We ran HISS on the Mg5LaAg4(110) surface in P4/mmm (9.3 Å slab) and found that its calculated band gap is 0.0 eV.
When a neutral Ti vacancy defect in Ti2Ta3Ge3 in P63/mcm (32-atom supercell, referenced to the pure elements) is calculated with mBEEF (remark: doubtful: it includes the strain energy of another functional's geometry), the defect formation enthalpy ΔHf is 2.2 eV.
When the YAg2GaAl(100) surface in P4/nmm (4.1 Å slab) is calculated with DFT-r2SCAN, the mean nearest-neighbor separation is 2.703 angstrom, the z_max − z_min of the slab's atomic positions is 2.830 angstrom and the shortest interatomic distance is 2.590 angstrom.
We ran r²SCAN+D3(BJ) on VTeI in P21/m and found that its hole effective mass mh* harmonically averaged over directions is 1.123 m_e and its maximum site-projected spin moment is 2.134 Bohr magnetons.
When a 2D sheet of PtNb2S6 in C2/m (2 ML) is calculated with rev-vdW-DF2, the calculated band gap is 0.0 eV.
We ran HSE12s on neutral interstitial N in CaFe2Al3 in Cmcm (supercell size: 24 atoms) and found that its density of states within about 0.4 eV of the Fermi energy is 0.304 states/eV per atom, its spin polarisation in the vicinity of the Fermi level is -10.26 %, its total spin moment ms of the cell is 19.16 Bohr magnetons and its maximum site-projected spin moment is 2.799 Bohr magnetons.
We ran DFT-r2SCAN on a neutral Ir vacancy defect (site 1 of 5) in Ir5Co7 in Pmm2 (supercell size: 48 atoms) and found that its average displacement of first-nearest-neighbor atoms away from the defect site is -0.067 angstrom and its largest host-atom relaxation distance is 0.101 angstrom.
When the MgBeSe2(110) surface in I-42d (6.0 Å slab) is calculated with DFT-r2SCAN, the CBM depth below vacuum is 3.2 eV.